1. tetragonal Y3Si2 (P4/mbm), (001) face: r²SCAN surface energy per unit area 1.33 J/m²